DFT results

Task: estimate the HSE06 result for Tl<sub>3</sub>Mn<sub>2</sub>CrF<sub>9</sub> (C2/m).
Answer: computed least direct gap 2.60 eV and computed band gap with spin-orbit coupling 2.38 eV